Calculated properties

Mg2C3 (dimagnesium tricarbide) [C2/m], (100) in-plane biaxial strain of +1.5% | LDA | mean atomic volume: 10.6 Å3/atom